Simulation summary

* Au3K3P2 (#166): GAM mean electronic relative permittivity 6.984, long-wavelength refractive index (mean over directions) 2.643
* AuIrO2 (P63/mmc): LDA+U (remark: doubtful) mean electronic relative permittivity 13.15, long-wavelength refractive index (mean over directions) 3.627
* KNaLiVSe4 (I-4): r2SCAN (remark: doubtful) mean electronic relative permittivity 5.263, long-wavelength refractive index (mean over directions) 2.294
* AgRbGe2 (#123): PBEsol (remark: doubtful) mean electronic relative permittivity 5.588, long-wavelength refractive index (mean over directions) 2.364
* Si4Se5SO2 (#5): PBEsol mean electronic relative permittivity 5.389, long-wavelength refractive index (mean over directions) 2.321
* AuK4RbSb2 (#166): PBEsol (remark: doubtful) mean electronic relative permittivity 7.009, long-wavelength refractive index (mean over directions) 2.647
* SrMgTi2O6 (Fm-3m): r2SCAN+D3(BJ) mean electronic relative permittivity 5.598, long-wavelength refractive index (mean over directions) 2.366, birefringence (extraordinary less ordinary index) 0.000
* RbClF2 (#166): LDA mean electronic relative permittivity 2.079, long-wavelength refractive index (mean over directions) 1.442, birefringence (extraordinary less ordinary index) 0.232
* CdSiGeO5 (#15): AK13 mean electronic relative permittivity 3.405, long-wavelength refractive index (mean over directions) 1.845
* HgAcO6I (#149), (10-10) biaxial strain, ε = +2%: r2SCAN mean electronic relative permittivity 3.816, long-wavelength refractive index (mean over directions) 1.953
* Rb4HI2Cl (Cmmm): r2SCAN mean electronic relative permittivity 2.466, long-wavelength refractive index (mean over directions) 1.571
* Mg3AsClI2 (#6): LDA mean electronic relative permittivity 4.385, long-wavelength refractive index (mean over directions) 2.094